Q: What does LAK on r2SCAN geometries give for an O atom (bonded to 1 Ga and 3 Zn; 3.81 Å from the defect) at an O vacancy holding one H (charge +1; as H on metal; the missing O was bonded to 1 Ga and 2 Zn; nearest metals Ga at 1.9 Å, Zn at 2.0 Å, Zn at 2.6 Å, Zn at 2.8 Å and Zn at 2.9 Å) in amorphous Ga-Zn oxide (Ga:Zn = 1:5) (remark: such values missed their lab check; a learned potential made the glass; includes a lasting rearrangement of the glass)?
A: The electric quadrupole coupling constant C_Q of the O-17 nucleus is -2.72 MHz.

Q: What does rev-vdW-DF2 give for substitutional Cl at the Ni site 0.5 Å below the Ni/Si-terminated NiSi(111) surface (lattice parameters b < a < c, Cl moves off the lattice site on relaxation) (remark: this method missed its lab check on pure metals; metastable, as the impurity lies lower away from the site)?
A: The formation energy of substitutional Cl on the Ni site, with μ_Cl from gas-phase HCl − ½ H₂ and μ_Ni from ferromagnetic bulk Ni is 0.52 eV.

Task: estimate the PBE0-D3(BJ)//ωB97X-D3(BJ) result for the gas-phase addition MoO2(acac)2 + HCl → MoO(acac)2(OH)Cl (acac: acetylacetonate) (remark: not checked against measurements; part of the path wasn't followed, so the barrier may be higher).
Answer: 298 K activation enthalpy for the singlet channel measured from the separated-reactant asymptote 62.9 kJ mol⁻¹

Task: estimate the DFT-PBEsol result for La₃Pd₅Si [Imma, orthorhombic] (r2SCAN-optimized geometry with lattice parameters a < c < b).
Answer: areal ballistic conductance for transport normal to the (001) plane 0.257 ×10¹⁵ S/m², areal ballistic conductance for transport normal to the (100) plane 0.293 ×10¹⁵ S/m², areal ballistic conductance for transport normal to the (010) plane 0.247 ×10¹⁵ S/m², areal ballistic conductance for transport normal to the (110) plane 0.283 ×10¹⁵ S/m², areal ballistic conductance for transport normal to the (101) plane 0.288 ×10¹⁵ S/m² and areal ballistic conductance for transport normal to the (011) plane 0.262 ×10¹⁵ S/m²

Q: What does optB88-vdW//rev-vdW-DF2 give for the reaction CH3OH* → CH2OH* + H* on Ru(0001) precovered with 1.9 (EtCp) per nm² (1.59 nm² cell) (remark: not checked against measurements)?
A: The reaction energy at infinite separation of the adsorbed species is -0.11 eV.

Q: What does CCSD(T)//ωB97X-D3(BJ) give for gaseous SiHF3 (name: trifluorosilane) (remark: the ion is at best metastable)?
A: The adiabatic electron affinity is -0.86 eV.

Task: estimate the DFT (LDA) result for (Zn, Si) co-doped layered hexagonal Al₀.₇₅Sc₀.₂₅N with 8.33% Zn and 8.33% Si on the cation sites, layers held flat (0 GPa, Al₂₈Sc₁₂Si₄Zn₄N₄₈ quasirandom supercell, single configuration) (remark: not checked against measurements).
Answer: energy relative to the wurtzite phase 107.4 meV per formula unit

Q: What does r2SCAN+rVV10 give for CF adsorbed on TiN(111), with a full layer of NH in the places of the next N (coverage 1.08 per nm², intact) (remark: not checked against measurements; an idealized termination; at best metastable, as a reacted form is lower in r2SCAN+rVV10; a bond of the surface opens)?
A: The energy of adsorption, negative when adsorption is favorable is -2.82 eV.